Calculated properties

crystal, symmetry, case, method, remark, result
ordered BeSnAs₀.₅P₁.₅, #5, holes, r2SCAN + SOC, "The undoped crystal's own electrons and holes change the coefficient by 10 μV/K or more up to 10¹⁸ per cm³ at 900 K, and the second set's often at heavier doping and lower temperature too. Those values hang on the gap, and on giving electrons and holes the same relaxation time. r2SCAN usually makes a gap too narrow. HSE06 gives these bands a gap of 1.44 eV", "S (900 K, doping 1e+18 cm⁻³) 606 uV/K; S (900 K, doping 1e+19 cm⁻³) 426 uV/K; S (900 K, doping 1e+20 cm⁻³) 245 uV/K; S (900 K, doping 1e+21 cm⁻³) 107 uV/K"
Ga₂Se₂S, #9, -, DFT-r2SCAN, -, Ga-projected mean phonon frequency 176 cm^-1; Se-projected mean phonon frequency 148 cm^-1; S-projected mean phonon frequency 258 cm^-1
IrAs3, Im-3, -, DFT-r2SCAN, -, average self-force constant of Ir 322 N/m; average self-force constant of As 220 N/m
Ca₂ZnBiSb, #36, -, r2SCAN and r2SCAN+rVV10, -, highest polar LO phonon frequency 245 cm^-1